Calculated properties

Within r2SCAN with a full core hole, an O atom (neighbours In at 2.06 Å (which has 4 O), In at 2.13 Å (6 O), In at 2.13 Å (6 O), In at 2.46 Å (6 O)) in amorphous indium zinc oxide with an atomic In:Zn ratio of 5:1 (defect-free, quenched sample 5, 1 eV broadening, energy scale calibrated to ZnO's measured peak) (remark: such values missed their lab check; a learned potential made the glass) is found to have an onset of the O K-edge absorption (where the cross-section reaches 0.25 Mb) of 531.19 eV, a centroid of the O K-edge absorption (over 528 to 548 eV) of 538.46 eV, a peak energy of the O K-edge absorption (1st of 2 peaks) of 534.1 eV and a peak energy of the O K-edge absorption (2nd of 2 peaks) of 539.4 eV. the near-interfacial Al_Si defect with H incorporated in SiO<sub>2</sub>-on-Si(001) (3.6 Å into the Si from interface 1) was studied in TASK (remark: one site in one model; shallow levels aren't counted), where its stable charge across the gap of Si equals 0.00 e. Within r²SCAN, hexagonal TaSi<sub>2</sub> in P6<sub>2</sub>22, hexagonal (C40 structure, in tension along [10-10], other stresses relaxed) is found to have a transverse strain (along [-12-10], at 15% tensile strain) of -2.4 % and a transverse strain (along [-12-10], at 17.5% tensile strain) of -2.5 %. gaseous Ge(OMe) (name: methoxogermanium) was studied in binary-encounter-Bethe (BEB) theory on G0W0 levels//ωB97X-D3(BJ) (remark: not checked against measurements), where its electron-impact ionization rate coefficient (Maxwellian electrons, kT = 2 eV) equals 8.3e-16 m³/s, its electron-impact ionization rate coefficient (Maxwellian electrons, kT = 3 eV) equals 4.1e-15 m³/s, its electron-impact ionization rate coefficient (Maxwellian electrons, kT = 5 eV) equals 1.8e-14 m³/s and its electron-impact ionization rate coefficient (Maxwellian electrons, kT = 10 eV) equals 7.4e-14 m³/s. The reaction HF(g) → F(surface) + 1/2 H2(g) on initially clean Cu(100) after adsorption of 11.8 F atoms per nm² (1.01 nm² cell) was studied in r2SCAN+rVV10 (remark: this method missed its lab check; a rebuilt layer, which a real surface needn't reach), where its mean reaction energy (from zero up to this coverage) equals -0.31 eV. An In atom (neighbours O at 2.08, 2.08, 2.15, 2.23 and 2.25 Å; nearest metal Ga at 2.91 Å; 2.35 Å from the defect) at an O vacancy (charge +2; the missing O was bonded to 2 In and 1 Zn; nearest metals In at 2.3 Å, In at 2.5 Å, Zn at 2.8 Å, Ga at 2.9 Å and Ga at 3.0 Å) in In-Ga-Zn oxide (amorphous, 2:1:3 metal atomic ratio) was studied in r²SCAN (remark: such values missed their lab check, which had only other elements; a learned potential made the glass), where its quadrupole coupling C_Q of ¹¹⁵In equals -237 MHz and its field-gradient asymmetry η equals 0.31. Within r2SCAN+rVV10//rev-vdW-DF2, Ti(cyclo[CCHCHCHCHCH])(C6H6) adsorbed on Si/Ti-terminated C54-TiSi2(131) (axes a < b < c) (remark: the same calculation in rev-vdW-DF2 missed its lab check) is found to have a formation energy (against Ti(s), CH4(g) and H2(g)) of 11.51 eV. Within harmonic transition-state theory on RPBE//rev-vdW-DF2, the reaction Ru(EtCp)(dmpd)* → Ru(dmpd)* + (EtCp)* on Ru(0001) precovered with 7.5 CO per nm² (1.59 nm² cell, dmpd: 2,4-dimethylpentadienyl) (remark: a lower path may have been missed; the saddle is mainly another motion than the bond's breaking; may be too fast, as any rise to the separated fragments isn't counted; the reactant is unbound in this method, so this means little) is found to have a log10 of the forward rate constant in s⁻¹ (200 °C) of 6.8, a log10 of the forward rate constant in s⁻¹ (300 °C) of 7.9 and a log10 of the forward rate constant in s⁻¹ (400 °C) of 8.6. Within HSE06//r2SCAN+rVV10, diamond(100)-(2×1), with one H on each dimer atom, after adsorbing 1.0 HF per nm² (1.01 nm² cell) (remark: a rebuilt layer, which a real surface needn't reach; r2SCAN+rVV10 missed its lab check on level shifts) is found to have a highest occupied level of the slab's upper half (relative to vacuum) of -5.15 eV and a lowest unoccupied level of the slab's upper half (relative to vacuum) of -0.56 eV. Within DD-r2SCAN, Cr on Zn's site in zinc-blende ZnS in F-43m (net spin 4 μB at charge 0 and 5 μB at charge -1) (remark: such values missed their lab check) is found to have an emission width at 0 K (electron capture at charge 0) of 0.20 eV. an O vacancy close to the SiO<sub>2</sub>/Si<sub>0.25</sub>Ge<sub>0.75</sub>(001) interface, with unstrained Si<sub>0.25</sub>Ge<sub>0.75</sub> (0.0 Å into the amorphous SiO2 from interface 1, at a site bonded to 2 Si) was studied in HSE06 (remark: one site in one model; one charge is only metastable; this method missed its lab check), where its transition level above valence band of Si0.25Ge0.75 (0/-1) equals 3.31 eV, its transition level below conduction band of Si0.25Ge0.75 (0/-1) equals -2.48 eV, its transition level above valence band of amorphous SiO2 (0/-1) equals 7.66 eV, its transition level below conduction band of amorphous SiO2 (0/-1) equals -0.19 eV, its transition level above valence band of Si0.25Ge0.75 (0/-2) equals 2.20 eV and its transition level below conduction band of Si0.25Ge0.75 (0/-2) equals -1.37 eV. Within HSE06, potassium incorporated on the gallium sublattice (K<sub>Ga</sub>) in GaN (charge 0, spin 1, about Cs symmetry, nucleus: Ga with 4 N at 1.93 to 1.94 Å, 1.94 Å from the atom with the most spin, mean of 2 alike) is found to have a quadrupole coupling eQVzz/h of ⁶⁹Ga of 18.0 MHz, a field-gradient asymmetry η of 0.36, a net spin on the atom (in its Voronoi cell) of -0.007 electrons, a net s spin on the atom (in its PAW sphere) of -0.005 electrons, a net p spin on the atom (in its PAW sphere) of -0.013 electrons and a net d spin on the atom (in its PAW sphere) of 0.008 electrons. An O atom (bonded to 1 In, 1 Ga and 1 Zn at 1.83 to 2.12 Å) in amorphous In-Ga-Zn oxide (In:Ga:Zn = 4:1:1) (defect-free, quenched sample 7) was studied in LAK on r2SCAN geometries (remark: such values missed their lab check; a learned potential made the glass), where its quadrupole coupling C_Q of ¹⁷O equals 2.72 MHz. Within r2SCAN on r2SCAN+rVV10 geometries, a surface Al atom (bonded to 3 N; 2.8 Å below the adsorbate-free surface's top heavy atom) beside intact adsorbed BF3 on AlN(10-10) (clean surface) (coverage 1.08 per nm²) (remark: at best metastable, as a reacted form is lower; a bond of the surface opens) is found to have a Bader charge of Al (ground state) of 2.35 e and a Bader charge of Al (with the core hole, counting its charge) of 2.50 e. An O atom (bonded to 2 In and 1 Zn; 3.12 Å from the defect) at an O vacancy with one H 3.4 Å away (charge -1; as H on metal; the missing O was bonded to 3 In and 1 Zn; the metals nearest to the vacant site are Zn at 1.6 Å, In at 1.9 Å, In at 1.9 Å, In at 2.8 Å and In at 3.4 Å) in amorphous indium zinc oxide with an atomic In:Zn ratio of 1:1 was studied in HSE06 on r2SCAN geometries (remark: such values missed their lab check; a learned potential made the glass; it may ionize in a larger cell; metals trap two of the electrons, and in HSE06 such forms are almost never as stable as charge +1), where its quadrupole coupling C_Q of ¹⁷O equals -6.46 MHz. An In atom (neighbours O at 2.05, 2.12, 2.14, 2.18 and 2.24 Å; nearest metal Zn at 2.93 Å) in amorphous indium zinc oxide with an atomic In:Zn ratio of 1:3 (defect-free, quenched sample 6) was studied in r²SCAN (remark: not checked against measurements; a learned potential made the glass), where its initial-state In 1s binding-energy shift (relative to its element's mean in the defect-free film) equals -0.02 eV. Within r²SCAN, polar Pca2₁ HfO<sub>2</sub> containing Ca on 6.25% of cation sites together with compensating O-site vacancies on 3.12% of O sites (clamped to the polar phase's (001) plane at 0% biaxial strain, in its own lowest orientation, one quasi-random Hf30Ca2O62 cell) (remark: not checked against measurements) is found to have an energy relative to the polar Pca21 film of 0.0 meV per formula unit. La on Ta's site in Ta4N3 in I4/mmm (vacancy-ordered rock-salt structure, the lowest of the inequivalent sites) was studied in r²SCAN, where its Bader charge of La equals 1.30 e, its magnetic moment of La equals 0 μB, its relaxation volume equals 11.8 Å³, its shortest La-N distance equals 2.38 Å and its shortest La-Ta distance equals 3.05 Å. the gas-phase silylation SnCl2 + SiH2Cl2 → Sn(SiHCl2)Cl + HCl was studied in PW6B95-D3(BJ)//ωB97X-D3(BJ) (remark: not checked against measurements), where its activation enthalpy at 298 K (from separated reactants, singlet path) equals 128.1 kJ/mol. The ligand transfer O* + MoF6 → O-MoF5* + F*, which hands F to a top Y atom (originally bonded to 5 O) on bare bixbyite Y<sub>2</sub>O<sub>3</sub>(111) surface (1.94 nm² cell) was studied in transition-state theory on HSE06-D3(BJ)//r2SCAN+rVV10 (remark: not checked against measurements; a higher saddle may lie on the way; the barrier may be largely the molecule's release from another site), where its log10 of the rate constant of crossing the barrier in s⁻¹ (from the adsorbed state, 150 °C) equals 6.0, its log10 of the rate constant of crossing the barrier in s⁻¹ (from the adsorbed state, 250 °C) equals 7.4 and its log10 of the rate constant of crossing the barrier in s⁻¹ (from the adsorbed state, 350 °C) equals 8.3. a bilayer of MoSiGeN4 (N-Si-N-Mo-N-Ge-N from the bottom) on WSi2N4 in AbBcBbA CbBaBbC stacking (sites lettered from the bottom, anions in capitals, strained to a common lattice) was studied in r2SCAN+rVV10 (remark: not checked against measurements), where its energy relative to AbBcBbA BaAcAaB stacking equals 44.42 meV per unit cell, its interlayer spacing between the facing atomic planes equals 3.128 Å, its electrostatic potential step (vacuum above minus below) equals -577.4 mV, its interlayer shear mode of rigid layers equals 8.5 cm-1, its interlayer breathing mode of rigid layers equals 27.4 cm-1 and its electron transfer from the lower layer to the upper equals 0.03 ×10¹² cm⁻². Within ωB97X-D3(BJ), gaseous WF3I3 is found to have a dipole moment of 1.47 D. One impact of a neutral 50 eV Ar atom on amorphous SiO<sub>2</sub> (1.4 free OH nm⁻²) (incident at 75° from the normal, on a line that passes 1.09 Å from O 0.7 Å below the top and 0.87 Å from Si 1.7 Å below the top, slab at 0 K, depths below the host's highest atom, negative above it) was studied in r2SCAN molecular dynamics (remark: the total energy wasn't well conserved; one trajectory, not a mean; a learned potential made the glass), where its kinetic energy of the slab (at 0.8 fs) equals 0.00 eV, its kinetic energy of the slab (at 5 fs) equals 0.00 eV, its kinetic energy of the slab (at 9.2 fs) equals 0.00 eV, its kinetic energy of the slab (at 13.4 fs) equals 0.01 eV, its kinetic energy of the slab (at 17.6 fs) equals 0.01 eV and its kinetic energy of the slab (at 21.7 fs) equals 0.01 eV. Within r2SCAN+rVV10, one N2 molecule in non-crystalline GeSe (at one cell's bottleneck, in a ring of 9 Ge and 6 Se atoms, centred 2.09 Å from the nearest atom of the undisturbed glass, closest contact N to Ge 2.50 Å, at the transition state) (remark: a learned potential made the glass; a lower path may be missing; the top is approximate, as no saddle converged) is found to have a Bader charge of the molecule of -0.22 e, a bond length in the molecule of 1.126 Å, a largest displacement of an atom of the glass of 0.73 Å and a strain energy of the glass of 0.96 eV.